Calculations on AlB2-type ZrB2 (P6/mmm) (+6.75% shear strain between [11-20] and [1-100]) with HSE06 hybrid DFT yield a density of states within about 0.2 eV of the Fermi level of 0.082 states/eV per atom, an energy relative to the unstrained cell of 40.67 meV/atom and a shear stress of 18.87 GPa.
With HSE12+SOC, we obtain for B2 Hf1 Ni2 (I4/mmm, tetragonal) a density of states within about 0.2 eV of the Fermi level of 0.307 states/eV per atom.
With SOGGA, we obtain for In1 Mg1 Pd1 Sn1 (P3m1, trigonal) a density of states within about 0.2 eV of the Fermi level of 0.353 states/eV per atom and a mean Fermi velocity of 8.569 10⁵ m/s.
Calculations on Al4P3Sb (R3m) (+2.4% uniaxial strain along [0001], other dimensions held) with DFT (PBEsol) yield a density of states within about 0.2 eV of the Fermi level of 0.061 states/eV per atom, an energy relative to the unstrained cell of 5.731 meV/atom and a uniaxial stress, positive in tension of 3.417 GPa.
Calculations on osbornite (TiN) with HSE06 hybrid DFT yield a density of states within about 0.2 eV of the Fermi level of 0.329 states/eV per atom and a mean Fermi velocity of 9.094 10⁵ m/s.
With DFT-LDA, we obtain for Ni2 Ti1 (Fd-3m, cubic) (+0.8% uniaxial strain along [001]) a density of states within about 0.2 eV of the Fermi level of 1.332 states/eV per atom, an energy relative to the unstrained cell of 0.508 meV/atom and a uniaxial stress, positive in tension of 1.686 GPa.
With LAK, we obtain for Sc2TiNbGe2 (P-4m2) a density of states within about 0.2 eV of the Fermi level of 0.684 states/eV per atom.
With DFT-LDA, we obtain for CaCuCN (P4/nmm) a density of states within about 0.2 eV of the Fermi level of 0.361 states/eV per atom.
Calculations on Mn5Os (Cmmm) with PBEsol+SOC (remark: doubtful: the run may have ended in a false, metastable or unconverged electronic or spin state) yield a density of states within about 0.2 eV of the Fermi level of 1.554 states/eV per atom and a largest spin moment on one atom of 0.001 μB.
Calculations on Ba1 Hf2 La1 O6 (P4/mmm, tetragonal) with optPBE-vdW yield a density of states within about 0.2 eV of the Fermi level of 0.540 states/eV per atom.
With HISS+SOC, we obtain for Au1 Ni1 Sn1 (I4/mmm, tetragonal) (+1.5% uniaxial strain along [100]) a density of states within about 0.2 eV of the Fermi level of 0.405 states/eV per atom.
With HSE06 hybrid DFT, we obtain for MnP-type NiSi (Pnma, orthorhombic) (+2% uniaxial strain along [100]) a density of states within about 0.2 eV of the Fermi level of 0.240 states/eV per atom, an energy relative to the unstrained cell of 1.472 meV/atom and a uniaxial stress, positive in tension of 1.531 GPa.
Calculations on Fe1 W1 (Cmmm, orthorhombic) with r2SCAN meta-GGA yield a density of states within about 0.2 eV of the Fermi level of 0.998 states/eV per atom.
With PBEsol+SOC, we obtain for YTiInGa (F-43m) (remark: not the ground state) a density of states within about 0.2 eV of the Fermi level of 1.157 states/eV per atom, a largest spin moment on one atom of 0.781 μB and a largest orbital moment on one atom, in size of 0.043 μB.
Calculations on Li1 O8 (Cm, monoclinic) (+1.5% shear strain between [010] and [100]) with r²SCAN+D3(BJ) yield a density of states within about 0.2 eV of the Fermi level of 0.282 states/eV per atom.
With LAK, we obtain for Ca1 Ga1 In1 La1 (F-43m, cubic) a density of states within about 0.2 eV of the Fermi level of 0.639 states/eV per atom and a mean Fermi velocity of 5.812 10⁵ m/s.
Calculations on Ag1 F6 Te1 (Fm-3m, cubic) (+2.4% biaxial strain in the (111) plane, other dimensions held) with PBEsol+D3 yield a density of states within about 0.2 eV of the Fermi level of 0.190 states/eV per atom.
Calculations on Ru2RhAl3 (Cmmm) with HISS yield a density of states within about 0.2 eV of the Fermi level of 0.235 states/eV per atom.
Calculations on Al1 C2 In1 Nb4 (P-6m2, hexagonal) with WC yield a density of states within about 0.2 eV of the Fermi level of 0.447 states/eV per atom.
Calculations on Si2 Ta1 Ti1 (P2/m, monoclinic) (on the lattice of TiTaAl2) with SG4 yield a density of states within about 0.2 eV of the Fermi level of 0.814 states/eV per atom and a mean Fermi velocity of 4.064 10⁵ m/s.
With HSE06 hybrid DFT, we obtain for B2 Hf1 Nb1 (Amm2, orthorhombic) (on the lattice of NbWB2) a density of states within about 0.2 eV of the Fermi level of 0.277 states/eV per atom and a mean Fermi velocity of 6.370 10⁵ m/s.
With HSE06 hybrid DFT, we obtain for Nb5 Pt1 (Cmmm, orthorhombic) a density of states within about 0.2 eV of the Fermi level of 0.610 states/eV per atom.
With N12, we obtain for LaAu4Zn (F-43m) (on the lattice of LaPt4Zn) a density of states within about 0.2 eV of the Fermi level of 0.508 states/eV per atom.
With vdW-DF3-opt1, we obtain for Ir1 Ru1 Sc2 (Fm-3m, cubic) a density of states within about 0.2 eV of the Fermi level of 0.432 states/eV per atom and a mean Fermi velocity of 7.705 10⁵ m/s.